According to HSE06 hybrid DFT, Ho₃CuGeS₇ (P6₃, #173) (remark: 4f levels left out) has a calculated band gap of 2.8 eV.

At the r2SCAN+rVV10 level, BSe (R3̄m, #166) shows a calculated band gap of 2.0 eV.